First-principles data

Formula  Symmetry  System  Theory  Remark  Result
Cu2O(100) with 5.6 bridging OH per nm² (a model of copper's native oxide)  -  H2O adsorbed on a full inhibitor layer of aniline (bound by aniline + OH* → C6H6N* + H2O; 4.2 per nm²), 1.43 nm² cell  rev-vdW-DF2//r2SCAN+rVV10  r2SCAN+rVV10 missed its lab check on layers' densities and losses  molecular ΔE_ads (negative for binding) -0.39 eV
Rh₂As  Fm-3m  -  r2SCAN + SOC + Boltzmann transport  the same calculation in r2SCAN missed its lab check  phonon-limited electrical resistivity at 295 K 4.57 μΩ·cm; phonon-limited electrical resistivity at 373 K 5.89 μΩ·cm; phonon-limited electrical resistivity at 673 K 10.9 μΩ·cm
amorphous Ga₂O₃  -  O atom (bonded to 4 Ga; 3.39 Å from the defect) at interstitial H (charge +1; as a hydroxyl; nearest metals Ga at 2.5 Å, Ga at 2.7 Å, Ga at 2.8 Å, Ga at 2.8 Å and Ga at 2.8 Å)  LAK on r2SCAN geometries  such values missed their lab check; a learned potential made the glass  ¹⁷O quadrupole coupling constant (C_Q) 2.71 MHz
SiO₂(101) (α-cristobalite, single SiOH: 4.9 nm⁻²)  -  C atom (in C6H19GaN3; bonded to 3 H and N; C-N 1.48 Å; one of 2 alike) of reacted Ga(NMe2)3 (turned into C6H19GaN3 (with H from the slab, on O)), adsorbate coverage of 0.61 per nm²  r2SCAN+rVV10  other products may be lower  internuclear distance of the carbon-hydrogen bond 1.09 Å; Δz above the uppermost heavy atom of the adsorbate-free surface 1.3 Å
Ge-site-doped SiGe (F-43m) with 8.7×10²⁰ Sb atoms per cm³ (3.7% of that sublattice)  -  chemically ordered alloy, periodic neutral impurities, r2SCAN lattice of the undoped host, spin-orbit coupling neglected  HSE06 on r2SCAN geometries  not checked against measurements  band velocity at the Fermi surface normalized to the undoped band's (corrected for the dopant array's band folding) 1.01; spectral weight retained by the unfolded band at EF 99 %; Sb-derived fraction of the band at the Fermi level EF 5.0 %; wavefunction weight of the undoped band on the replaced atom at kF 2.0 %
the gas-phase ligand exchange RhCl(PF3)2 + Zn(C2H5)2 → Rh(C2H5)(PF3)2 + Zn(C2H5)Cl  -  -  r2SCAN-D4//ωB97X-D3(BJ)  not checked against measurements  activation enthalpy at 298 K relative to the separated reactants on the singlet surface -73.4 kJ mol⁻¹
EtNH2 adsorbed on amorphous HfO2 with 6.7 OH per nm²  -  coverage 0.84 per nm², intact  r2SCAN+rVV10  one small patch, and a learned potential made the glass  net QTAIM charge of the adsorbate 0.05 e; adsorption-induced vacuum level shift -0.36 eV
Si₂₇C₁₈O₄₅H₅₄ model of organosilicate glass (SiCOH) with a methyl-to-silicon ratio of 2:3  -  reaction Si-CH3 + H2O → Si-OH + CH4 of one molecule with one Si-CH3 bond, attack on Si bonded to 3 O and 1 C, cleaving one 1.83 Å bond to C that carries 3 H and 1 Si, at 110°, 111° and 113° to that bond, site chosen for low TS energy  PBE0-D3(BJ) on r2SCAN+rVV10 geometries  the same calculation in r2SCAN+rVV10 missed its lab check on reaction energies; the glass is a bond-switching model  ΔE_rxn (vs. free molecule + empty glass, by-product removed to the gas phase, negative = favourable) -1.21 eV
process WHF₅(g) + e⁻ → WHF₄(g) + F⁺(g) + 2e⁻  -  -  r2SCAN-D4//ωB97X-D3(BJ)  not checked against measurements  0 K thermochemical limit for the reaction 22.21 eV
gaseous InCl(NH2)2⁻  -  doublet, anion of: diamidochloroindium  ωB97X-D3(BJ)  -  energy of zero-point vibrations 1.348 eV; lowest vibrational frequency in the harmonic approximation 88 cm⁻¹; ω_max (harmonic) 3591 cm⁻¹
ScRh₃C  Pm-3m  structure optimized with r2SCAN  r2SCAN + Boltzmann transport with a constant relaxation time  this method missed its lab check on Hall coefficients for a constant mean free path; its Fermi surface is small, so slight doping could change this greatly  initial slope dρ_H/dB of the ordinary Hall resistivity at 295 K (negative if electron-like) 162 ×10⁻¹⁰ m³/C
a-Si₃N₄ surface bearing 4.3 NH₂ groups and 4.3 NH groups per nm²  -  reaction N-H* + RuCp2 → N-Ru(C5H5)* + CpH (RuCp2 = bis(cyclopentadienyl)ruthenium) at a full inhibitor layer of acetylacetone (enol) (bound by Hacac + NH2* → C5H7O2* + NH3; 3.4 per nm²), cell footprint 1.16 nm²  rev-vdW-DF2//r2SCAN+rVV10  not checked against measurements; from a constrained structure, not a true saddle; its edge-sharing tetrahedra may be unusually reactive; one patch of a glass that a learned potential made; the slab has a lower form  transition-state level, with the zero of energy at the separated reactants 5.76 eV; reaction barrier from the adsorbed state 6.31 eV; change in transition-state energy due to the inhibitor (inhibited − uninhibited, most favorable site on each) 4.03 eV
Cu(111) with 1.1 H/nm² on the terrace  -  etch step *Cu + *H → CuH(g) (the Cu is an adatom, and takes H from the terrace), simulation cell with a 0.88 nm² cross-section parallel to the surface  transition-state theory on rev-vdW-DF2//r2SCAN+rVV10  not checked against measurements; a higher saddle may lie on the way; the products lie above the transition state  log10(k/s⁻¹) for barrier crossing at 25 °C 8.8; log10(k/s⁻¹) for barrier crossing at 250 °C 10.3; log10(k/s⁻¹) for barrier crossing at 600 °C 11.1
[TiO(C₄H₂O₄)(H₂O)₃] dissolved in water  -  distorted octahedral, singlet, ligand bound by 2 carboxyl O; ligand, in any protonation state: maleate  ωB97M-V/SMD//B3LYP-D4 with no outer waters  -  Ti-O(carboxyl) bond order (Wiberg) 0.55; Ti–O(oxo) WBI 2.00; minimum titanium–water Wiberg bond index 0.12; largest Wiberg index between titanium and any aqua ligand 0.33
AlN(0001) surface terminated by NH₂ on three quarters of the top Al and by NH₃ on the remaining quarter  -  reaction NH2* + BuSH → SBu* + NH3 (BuSH = butanethiol), 1.00 nm² supercell, gas pressure 10 Pa  transition-state theory on HSE06-D3(BJ)//r2SCAN+rVV10  not checked against measurements; the polar slab has an unscreened field  Ea,des of the gaseous product at 250 °C (Arrhenius) 0.17 eV; decadic logarithm of the rate constant for release of the gaseous product from the surface in s⁻¹ at 250 °C 12.1
interstitial H in non-crystalline In-Ga oxide of metal ratio In:Ga = 3:1  -  simulation cell of 180 atoms, sample ID 5  HISS  a learned potential made the glass; the activation energy is too high, to judge by measurements  long-range migration barrier from the lowest-energy site, charge state +1 1.59 eV
gas-phase oxidative addition IrCp(CO) + HCl → IrHCpCl(CO)  -  -  PBE0-D3(BJ)//ωB97X-D3(BJ)  the same calculation in ωB97M-V missed its lab check on activation energies; strong spin-orbit coupling is left out  activation enthalpy ΔH‡ at 298 K for the triplet pathway from isolated reactants 7.3 kJ mol⁻¹
zinc-blende InAs  F-43m  Ti on In's site  r2SCAN+rVV10  -  dNN(Ti–As) at q = +1 2.49 Å; displacement of Ti from the lattice site in charge state +1 0.07 Å
Sr₄Bi₃  I-43d  structure optimized with r2SCAN  LAK + Boltzmann transport with a constant relaxation time  the same calculation in r2SCAN missed its lab check on Hall coefficients for a constant mean free path; without dispersion, so weakly bound layers or chains may lie too far apart  initial slope dρ_H/dB of the ordinary Hall resistivity at 295 K (negative if electron-like) 39.2 ×10⁻¹⁰ m³/C
amorphous Mo3Al  -  melt-quenched, atoms at rest  r2SCAN + Kubo-Greenwood on PBEsol geometries  this method missed its lab check on glasses; a learned potential made the glass  residual electrical resistivity 138 μΩ·cm
HfZrO₄ (HZO)  Pc  V_Zr center, polar orthorhombic phase, Hf and Zr in alternate (001) planes, charge -1, spin 1/2, about C1 symmetry, nucleus: Hf with 7 O at 2.06 to 2.38 Å, 3.23 Å from the atom with the most spin  PBEsol on HSE06 geometries  the state is in doubt  local spin population from Voronoi analysis -0.003 electrons
gas-phase reaction In(NEt2)3 → InH(NEt2)2 + EtN=CHMe  -  -  transition-state theory on CCSD(T)//PBE0-D3(BJ)  not checked against measurements  log10 of the high-pressure-limit rate constant in s⁻¹ at 200 °C -3.5; log10 of the high-pressure-limit rate constant in s⁻¹ at 300 °C -0.6; log10 of the high-pressure-limit rate constant in s⁻¹ at 400 °C 1.5
amorphous 1:2:1 indium-gallium-zinc oxide  -  O atom (bonded to 3 Ga; 2.93 Å from the defect) at interstitial H (charge +1; as a hydroxyl; nearest metals Ga at 2.4 Å, In at 2.6 Å, In at 2.7 Å, In at 2.9 Å and In at 3.0 Å)  LAK on r2SCAN geometries  such values missed their lab check; a learned potential made the glass  ¹⁷O quadrupole coupling constant (C_Q) 5.13 MHz
GaN (gallium(III) nitride)  P6₃mc  copper interstitial at the I1 intrinsic stacking fault on the (0001) plane, charge state +1  PBEsol on r2SCAN geometries  not checked against measurements  minimum segregation energy over sites in the planar fault, for the side of the polar fault on which the defect has the lower energy, negative if bound to the fault -0.084 eV
the third transition state in the aqueous cleavage of the Hf-O bond of Hf(OH)3-OTi(OH)3 (a cluster model of doped or mixed HfO2) by F⁻  -  3 further explicit waters, etchant at 1 mol/L, a path on which the metal first binds the new group; at this point: Hf-O breaks  B3LYP-D4/C-PCM  -  distance between the central Hf and the leaving O 3.356 Å; imaginary frequency (absolute value) 42 cm⁻¹
formation of the Zr(OH)₂⁻ product ion from gas-phase Zr(OH)₃⁻ by OH loss  -  -  ωB97M-V//ωB97X-D3(BJ)  not checked against measurements  dissociation energy D_0 5.32 eV
ZrNi₂Si₂  I4/mmm  structure optimized with r2SCAN  PBEsol + Boltzmann transport with a constant mean free path  the same calculation in r2SCAN missed its lab check  apparent Hall density at T = 295 K based on the magnitude of the average RH 8.73 ×10²² cm⁻³; μH(295 K) per nm of mean free path 0.742 cm2/V·s
the gas-phase dissociation TaCl2I → TaClI + Cl  -  -  PBE0-D3(BJ)//ωB97X-D3(BJ)  not checked against measurements; a ground state's spin is unsure  bond dissociation energy (BDE) at 0 K 4.79 eV
the aqueous equilibrium [Zn(H2O)6]²⁺ + C6H5O3⁻ ⇌ [Zn(C6H5O3)(H2O)4]⁺ + 2 H2O  -  ligand, in any protonation state: maltolate  ωB97M-V/SMD//B3LYP-D4 with 12 explicit outer waters  this method missed its lab check; the method's mean absolute error on like measurements is 1.8 log units; a structure keeps a stray imaginary mode  log stability constant (log₁₀ K) at 25 °C 8.5; standard Gibbs free energy of reaction at 25 °C -48.5 kJ mol⁻¹
gaseous SiH2(OH)  -  name: dihydrido(hydroxo)silicon  PBE0-D3(BJ)//ωB97X-D3(BJ)  not checked against measurements  vertical IP 8.42 eV; AIE 7.41 eV; VEA 0.44 eV; EA_ad 1.07 eV; vertical detachment energy of the anion 1.76 eV
L21 ScNi₂Ga  -  -  r2SCAN + Boltzmann transport  this method missed its lab check; the phonons aren't converged  phonon-limited electrical resistivity at 295 K 21.7 μΩ·cm; phonon-limited electrical resistivity at 373 K 27.4 μΩ·cm; phonon-limited electrical resistivity at 673 K 47.9 μΩ·cm
Y-substituted m-phase Hf₀.₅Zr₀.₅O₂ (P21/c) with an Y cation fraction of 6.25% and a compensating O-vacancy fraction of 1.56%  -  unstressed, disorder represented by a single Hf₁₅Zr₁₅Y₂O₆₃ quasirandom cell  r2SCAN+rVV10  -  effective number of nearest neighbors of O 3.4; mean interatomic distance from O to its bonded neighbors 2.137 Å